Computed values

compound & symmetry & theory & result \\
\hline
InGa9Sn2 & P4/mmm & r²SCAN & orbital-resolved DOS at E_F for In 5s (eV⁻¹ per In atom) 0.10; orbital-resolved DOS at E_F for In 5p (eV⁻¹ per In atom) 0.19; orbital-resolved DOS at E_F for Ga 4s (eV⁻¹ per Ga atom) 0.090; orbital-resolved DOS at E_F for Ga 4p (eV⁻¹ per Ga atom) 0.26; orbital-resolved DOS at E_F for Sn 5s (eV⁻¹ per Sn atom) 0.070; orbital-resolved DOS at E_F for Sn 5p (eV⁻¹ per Sn atom) 0.35 \\
orthorhombic CrFeCoGe & Imm2, no. 44 & r²SCAN & average Bader charge of Cr 0.72 e; average Bader charge of Fe -0.17 e; average Bader charge of Co -0.30 e; average Bader charge of Ge -0.26 e \\